DFT results

Calculations on the reactant complex of the gas-phase insertion MoH2(EtCp)2 + SiH2 → MoH(EtCp)2(SiH3) (multiplicity: singlet) with PBE0-D3(BJ)//ωB97X-D3(BJ) (remark: not checked against measurements) yield a relative enthalpy ΔH at 298 K (isolated reactants taken as zero) of -131.5 kJ/mol. With r²SCAN-D4//ωB97X-D3(BJ), we obtain for the post-reactive complex for Al(CH3)3 + Si2Cl6 → Al(SiCl3)(CH3)2 + SiCl3CH3 (silylation, gas phase) (multiplicity: singlet) (remark: not checked against measurements) a relative enthalpy ΔH at 298 K (isolated reactants taken as zero) of -72.9 kJ/mol. Calculations on the reactant complex of the gas-phase reaction HfCp2Cl2 + SiH(OSiH3)3 → HfHCpCl2 + Si(OSiH3)3(cyclo[CHCHCHCHCH]) (singlet; second reactant: a molecular model of a hydride; surface modeled: silica) with PBE0-D3(BJ)//ωB97X-D3(BJ) (remark: not checked against measurements) yield a relative enthalpy ΔH at 298 K (isolated reactants taken as zero) of -27.8 kJ/mol. With PBE0-D3(BJ)//ωB97X-D3(BJ), we obtain for the product complex of the gas-phase ligand exchange In(C2H5)F2 + Zn(C2H5)2 → In(C2H5)2F + Zn(C2H5)F (singlet) (remark: not checked against measurements) a relative enthalpy ΔH at 298 K (isolated reactants taken as zero) of -191.3 kJ/mol. Calculations on the product complex of the gas-phase silylation TaH3Cp2 + SiH4 → TaH3(SiH3)Cp + CpH (singlet) with ωB97M-V//ωB97X-D3(BJ) (remark: not checked against measurements) yield a relative enthalpy ΔH at 298 K (isolated reactants taken as zero) of 67.1 kJ/mol. Calculations on the reactant complex of the gas-phase protolysis MoO(CH3O)3Cl + CH3OH → MoO(CH3O)4 + HCl (singlet) with ωB97M-V//ωB97X-D3(BJ) (remark: not checked against measurements) yield a relative enthalpy ΔH at 298 K (isolated reactants taken as zero) of -56.5 kJ/mol. Calculations on the exit-channel complex of the protolysis InF2I(g) + HI(g) → InFI2(g) + HF(g) (multiplicity: singlet) with r²SCAN-D4//ωB97X-D3(BJ) (remark: not checked against measurements) yield a relative enthalpy ΔH at 298 K (isolated reactants taken as zero) of -141.5 kJ/mol. With PW6B95-D3(BJ)//ωB97X-D3(BJ), we obtain for the product complex of the gas-phase silylation NbH3Cp2 + SiH4 → NbH3(SiH3)Cp + CpH (multiplicity: singlet) (remark: not checked against measurements) a relative enthalpy ΔH at 298 K (isolated reactants taken as zero) of 53.4 kJ/mol. Calculations on an intermediate of the gas-phase ligand exchange Ti(N(CH3)2)2Cl2 + BH3 → TiH(N(CH3)2)2Cl + BH2Cl (spin multiplicity 1, containing both the breaking and the forming bonds) with r²SCAN-D4//ωB97X-D3(BJ) (remark: not checked against measurements) yield a relative enthalpy ΔH at 298 K (isolated reactants taken as zero) of -67.0 kJ/mol. Calculations on the pre-reaction complex of the gas-phase protolysis Ta(CH3)(OH)2Cl2 + H2O → Ta(OH)3Cl2 + CH4 (multiplicity: singlet) with r²SCAN-D4//ωB97X-D3(BJ) (remark: not checked against measurements) yield a relative enthalpy ΔH at 298 K (isolated reactants taken as zero) of -48.7 kJ/mol. With PBE0-D3(BJ)//ωB97X-D3(BJ), we obtain for the pre-reaction complex of the gas-phase protolysis MoBr4 + H2O2 → Mo(OOH)Br3 + HBr (multiplicity = 3) (remark: not checked against measurements) a relative enthalpy ΔH at 298 K (isolated reactants taken as zero) of -51.3 kJ/mol. With ωB97M-V//ωB97X-D3(BJ), we obtain for the reactant complex of the gas-phase ligand exchange MoHCp(CO)3 + Zn(C2H5)2 → Mo(C2H5)Cp(CO)3 + ZnH(C2H5) (multiplicity: singlet) (remark: not checked against measurements) a relative enthalpy ΔH at 298 K (isolated reactants taken as zero) of -24.5 kJ/mol. With PBE0-D3(BJ)//ωB97X-D3(BJ), we obtain for the pre-reaction complex of the gas-phase protolysis SiH2FN(CH3)2 + HF → SiHF2N(CH3)2 + H2 (multiplicity: singlet) (remark: not checked against measurements) a relative enthalpy ΔH at 298 K (isolated reactants taken as zero) of -33.1 kJ/mol. Calculations on the reactant complex of the gas-phase protolysis SiCl3OH + H2O → SiCl2(OH)2 + HCl (singlet) with ωB97M-V//ωB97X-D3(BJ) (remark: not checked against measurements) yield a relative enthalpy ΔH at 298 K (isolated reactants taken as zero) of -30.2 kJ/mol. With r²SCAN-D4//ωB97X-D3(BJ), we obtain for the pre-reactive complex in the gas-phase reaction of SnCl4 with HN(CH3)2 forming Sn(N(CH3)2)Cl3 and HCl (multiplicity: singlet) (remark: not checked against measurements) a relative enthalpy ΔH at 298 K (isolated reactants taken as zero) of -82.3 kJ/mol. Calculations on an intermediate minimum on the potential energy surface for the gas-phase oxidative addition IrCl3 + SiH2Cl2 → Ir(SiH2Cl)Cl4 (triplet, with both the old and the new bonds, off the path) with r²SCAN-D4//ωB97X-D3(BJ) (remark: not checked against measurements; strong spin-orbit coupling is left out) yield a relative enthalpy ΔH at 298 K (isolated reactants taken as zero) of -46.2 kJ/mol. Calculations on an intermediate in the gas-phase formation of Nb(CH3)2Cl3 and Al(CH3)2Cl from Nb(CH3)Cl4 and Al(CH3)3 via ligand exchange (spin multiplicity 1, containing both the breaking and the forming bonds) with PBE0-D3(BJ)//ωB97X-D3(BJ) (remark: not checked against measurements) yield a relative enthalpy ΔH at 298 K (isolated reactants taken as zero) of -51.3 kJ/mol. With r²SCAN-D4//ωB97X-D3(BJ), we obtain for the product complex of the gas-phase protolysis InCp + HI → InI + CpH (multiplicity: singlet) (remark: not checked against measurements) a relative enthalpy ΔH at 298 K (isolated reactants taken as zero) of -74.1 kJ/mol. With PBE0-D3(BJ)//ωB97X-D3(BJ), we obtain for an intermediate of the gas-phase reaction Ru(C2H5)Cp(CO)2 + Si(NH2)4 → Ru(C2H5)(NH2)(CO)2 + Si(NH2)3(cyclo[CHCHCHCHCH]) (singlet, with both the old and the new bonds; second reactant: a molecular model of an amino group; surface modeled: silicon nitride) (remark: not checked against measurements) a relative enthalpy ΔH at 298 K (isolated reactants taken as zero) of 77.3 kJ/mol. Calculations on the reactant complex of the gas-phase ligand exchange MoF5 + BCl3 → MoClF4 + BCl2F (doublet) with ωB97M-V//ωB97X-D3(BJ) (remark: not checked against measurements) yield a relative enthalpy ΔH at 298 K (isolated reactants taken as zero) of -16.9 kJ/mol. Calculations on an intermediate in the gas-phase protonolysis reaction SiH2INH2 + NH3 → SiH2(NH2)2 + HI (on the singlet surface, old H-N bond retained and new Si-N bond formed, other reacting bonds absent) with r²SCAN-D4//ωB97X-D3(BJ) (remark: not checked against measurements) yield a relative enthalpy ΔH at 298 K (isolated reactants taken as zero) of -3.3 kJ/mol. With PBE0-D3(BJ)//ωB97X-D3(BJ), we obtain for the pre-reactive complex for gas-phase ligand exchange between SiHCl2CH3 and Al(CH3)3 to form SiHCl(CH3)2 and Al(CH3)2Cl (multiplicity: singlet) (remark: not checked against measurements) a relative enthalpy ΔH at 298 K (isolated reactants taken as zero) of -27.8 kJ/mol. With r²SCAN-D4//ωB97X-D3(BJ), we obtain for an intermediate of the gas-phase ligand exchange RhCl3 + GeH4 → RhHCl2 + GeH3Cl (singlet, whose only reacting bonds are the old Rh-Cl and the new Rh-H) (remark: not checked against measurements; a ground state's spin is unsure) a relative enthalpy ΔH at 298 K (isolated reactants taken as zero) of -94.7 kJ/mol. With PW6B95-D3(BJ)//ωB97X-D3(BJ), we obtain for the product complex of the gas-phase ligand exchange Ru(Me-amd)2(CO)2 + SiH2I2 → Ru(Me-amd)I(CO)2 + SiH2IN(C(CH3)(NCH3))(CH3) (singlet; Me-amd: N,N'-dimethylacetamidinate) (remark: not checked against measurements) a relative enthalpy ΔH at 298 K (isolated reactants taken as zero) of -130.0 kJ/mol. Calculations on an intermediate of the gas-phase ligand exchange Cu(hfac)(vtms) + BH3 → CuH(vtms) + BH2OC(CF3)(CHC(CF3)(O)) (singlet, with both the old and the new bonds; hfac: hexafluoroacetylacetonate, vtms: vinyltrimethylsilane, SiC5H12) with ωB97M-V//ωB97X-D3(BJ) (remark: not checked against measurements) yield a relative enthalpy ΔH at 298 K (isolated reactants taken as zero) of -81.4 kJ/mol. Calculations on an intermediate of the gas-phase ligand exchange PtH(CH3)2Cp + AlH3 → PtH2(CH3)Cp + AlH2(CH3) (spin multiplicity 1, containing both the breaking and the forming bonds) with PW6B95-D3(BJ)//ωB97X-D3(BJ) (remark: not checked against measurements) yield a relative enthalpy ΔH at 298 K (isolated reactants taken as zero) of -26.7 kJ/mol. With ωB97M-V//ωB97X-D3(BJ), we obtain for the product complex of the gas-phase ligand exchange SiH2I2 + Al(N(CH3)2)3 → SiH2IN(CH3)2 + Al(N(CH3)2)2I (singlet) (remark: not checked against measurements) a relative enthalpy ΔH at 298 K (isolated reactants taken as zero) of -182.5 kJ/mol. Calculations on the product complex of the gas-phase protolysis Rh(EtCp)(chd) + PH3 → Rh(PH2)(chd) + EtCpH (singlet; EtCpH: 1-ethylcyclopentadiene, chd: 1,3-cyclohexadiene) with ωB97M-V//ωB97X-D3(BJ) (remark: not checked against measurements) yield a relative enthalpy ΔH at 298 K (isolated reactants taken as zero) of 44.4 kJ/mol. With PW6B95-D3(BJ)//ωB97X-D3(BJ), we obtain for the product complex of the gas-phase ligand exchange TiH3F + SiH4 → TiH4 + SiH3F (singlet) (remark: not checked against measurements) a relative enthalpy ΔH at 298 K (isolated reactants taken as zero) of 44.0 kJ/mol. Calculations on the reactant complex of the gas-phase protolysis Ti(CH3)Cl3 + (CH3)2NNH2 → Ti(CH3N(CH3)NH)(CH3)Cl2 + HCl (singlet) with PW6B95-D3(BJ)//ωB97X-D3(BJ) (remark: not checked against measurements) yield a relative enthalpy ΔH at 298 K (isolated reactants taken as zero) of -66.4 kJ/mol. With ωB97M-V//ωB97X-D3(BJ), we obtain for the reactant complex of the gas-phase protolysis TaH(NH2)2Cp2 + NH3 → Ta(NH2)3Cp2 + H2 (multiplicity: singlet) (remark: not checked against measurements) a relative enthalpy ΔH at 298 K (isolated reactants taken as zero) of -14.6 kJ/mol. With r²SCAN-D4//ωB97X-D3(BJ), we obtain for the encounter complex of Ta(CH3)3Cl2 and SiF2 preceding the gas-phase insertion that yields Ta(SiF2CH3)(CH3)2Cl2 (multiplicity: singlet) (remark: not checked against measurements) a relative enthalpy ΔH at 298 K (isolated reactants taken as zero) of -19.6 kJ/mol.